Calculated properties

Task: estimate the r2SCAN+rVV10 result for the band of the O-H stretch of OH bonded to Hf and Si (one mode per cell) at the reacting site before the step Hf-O-H* + Zr(NMe2)4 → Hf-O-Zr(NMe2)3* + HNMe2 (earlier: HfCl4 binds at O-H and loses Cl as HCl, then H2O replaces the grafted group's Cl with OH, releasing HCl (three times)) on OH-terminated α-cristobalite SiO2(101) with 4.9 single Si-OH groups per nm² (supercell cross-section 1.6 nm²).
Answer: mean length of the stretching bonds 0.969 Å and Cartesian force constant between the bond's two atoms (along the bond) 46.2 eV/Å²